Simulation summary

β-ZrF4 (-111) facet, ligand transfer F* + AlCl(CH3)2 → Cl* + AlF(CH3)2, which hands Cl to a top Zr atom (originally bonded to 6 F), surface unit cell of 1.80 nm²
functional: transition-state theory on RPBE//r²SCAN+rVV10
remark: r2SCAN+rVV10 missed its lab check on barriers; a barrierless path may exist; a higher saddle may lie on the way; a lower path may exist
log10 of the rate per vacant site in s⁻¹ for barrier crossing from the gas phase, 1 Torr and 150 °C: -5.0
log10 of the rate per vacant site in s⁻¹ for barrier crossing from the gas phase, 1 Torr and 250 °C: -4.0
log10 of the rate per vacant site in s⁻¹ for barrier crossing from the gas phase, 1 Torr and 350 °C: -3.3

Ru(EtCp)2 adsorbed on Ge(100)-(2×1), with one OH and one H on each dimer, and every OH on the same side of the row, molecular adsorption, coverage 0.78 nm⁻²
functional: ωB97M-V//r²SCAN+rVV10
remark: not checked against measurements
adsorption energy (negative if bound): -0.94 eV

oxygen interstitial close to the amorphous HfO2/amorphous In2O3 interface, in amorphous In2O3, 1.0 Å from interface 1, coordinated by 1 Hf and 2 In in charge state +2 and by 2 Hf and 2 In in charge state -2
functional: HISS
remark: one site in one model; shallow levels aren't counted; the defect moves or rebonds away from this site; its depth differs with its charge
stable charge state at the a-In2O3 VBM: 2 e
equilibrium defect charge in the n-type limit, E_F = E_C of amorphous In2O3: -2 e

β-Si3N4(0001) with respective NH2 and NH surface densities of 6.0 and 6.0 nm⁻², reaction N-Ti(NMe2)3* + N2H4 → N-Ti(NMe2)2(NHNH2)* + HNMe2 (co-reactant's ligand exchange; following N-H* + Ti(NMe2)4 → N-Ti(NMe2)3* + HNMe2; the grafted Ti is bonded to one NH of the surface), 1.50 nm² surface cell
functional: HSE06-D3(BJ)//r²SCAN+rVV10
remark: r2SCAN+rVV10 missed its lab check on barriers
E(TS) − E(adsorbed reactants): 0.96 eV
ΔE‡ relative to separated reactants: 0.39 eV
reverse barrier from the adsorbed products: 0.28 eV
overall activation energy (maximum energy increase from any state to any later state, including desorption): 0.96 eV

F on O's site in amorphous In-Ga-Zn oxide (In:Ga:Zn = 1:1:2), at an O site originally bonded to Ga at 1.92 Å, Zn at 1.94 Å, Zn at 2.03 Å, In at 2.20 Å
functional: HSE06
remark: a learned potential made the glass; not checked against measurements; one site in one model
Fermi level, counted upwards from the conduction band minimum, at which the ion takes two electrons and parts into a neutral O vacancy and a distant ion (charge +1): 0.48 eV

one CO molecule on free-standing monolayer h-BN with a pyrene-shaped 16-atom pore (four fused rings) whose 10 edge atoms are each terminated by one H, penetration transition state, optimized defect has two distinct faces, one denoted upper
functional: r²SCAN+rVV10
d(O–C) in the molecule: 1.136 angstrom
pore expansion (mean in-plane displacement of the nearest atoms away from the guest): 0.01 angstrom
maximum displacement of the membrane atoms: 0.65 angstrom
sheet deformation energy: 0.02 eV
net magnetic moment: 0.00 μB

amorphous indium gallium zinc oxide with an atomic ratio of In:Ga:Zn = 1:3:2, Ga atom (neighbours O at 1.82, 1.86 and 1.90 Å; H at 1.60 Å; nearest metal In at 2.97 Å; 1.6 Å from the defect) at an O vacancy holding one H (charge -1; as H on metal; the missing O was bonded to 2 In, 1 Ga and 1 Zn; nearest metals Ga at 2.1 Å, In at 2.2 Å, Zn at 2.2 Å, In at 2.4 Å and Zn at 3.2 Å)
functional: r²SCAN ΔSCF
remark: not checked against measurements; a learned potential made the glass; it may ionize in a larger cell; metals trap two of the electrons, and in HSE06 such forms are almost never as stable as charge +1; without the cell's charged background, about 0.2 eV higher per unit of positive charge
E_B(Ga 2p) − ⟨E_B(Ga 2p, defect-free film)⟩: -0.23 eV

the reaction cyclo[C(CH3)(NCH3)N(CH3)SiH]* → cyclo[C(CH3)(NCH3)N(CH3)Si]* + H* on Ni(111)
functional: rev-vdW-DF2
remark: not checked against measurements; a bond is so stretched that an adsorbate may be little more than its pieces
surface reaction energy ΔE, each adsorbate in its own cell: -0.58 eV

ruthenia [P42/mnm, #136], interstitial phosphorus atom (P_i), P_P2 = 1 bar, solid solution only, compounds not considered
functional: r²SCAN
remark: not checked against measurements; run without spin, though r2SCAN would give the crystal moments; beyond the dilute limit, so only a formal value
log₁₀ solubility of P (P/host atomic ratio) at 100 °C: 8.8
log₁₀ solubility of P (P/host atomic ratio) at 400 °C: 2.5
log₁₀ solubility of P (P/host atomic ratio) at 800 °C: -0.4

amorphous In-Ga-O with In:Ga = 3:1, In atom (bonded to 4 O at 2.03 to 2.08 Å), quenched sample no. 7, free of defects
functional: LAK on r²SCAN geometries
remark: such values missed their lab check, which had only other elements; a learned potential made the glass
C_Q(¹¹⁵In): -237 MHz

bare a-Al2O3, Cl atom (bonded to Si) of intact adsorbed SiH2Cl2, surface coverage 0.90 nm⁻²
functional: r²SCAN on r²SCAN+rVV10 geometries
remark: one small patch, and a learned potential made the glass; at best metastable, as a reacted form is lower
Bader charge on Cl in the ground state: -0.74 e
Bader charge on Cl in the core-hole state, including the charge of the hole: 0.05 e
core-hole-induced increase in the adsorbate's Bader electron count (overestimates CT): 0.09

V-doped 4H-SiC (P6₃mc, 1.3×10²¹ cm⁻³, 2.78% of Si sites substituted), ordered array of neutral impurities on quasi-cubic (k) sites, 4 nearest-neighbor C, pure host's r2SCAN lattice, local symmetry C_1h, spin-orbit coupling neglected
functional: TASK on r²SCAN geometries
remark: not checked against measurements; another form is close in energy, and other methods may prefer it
net magnetic moment per dopant: 1 μB
on-site magnetic moment of vanadium: 1.11 μB
local magnetic moment on the neighbors of V: -0.16 μB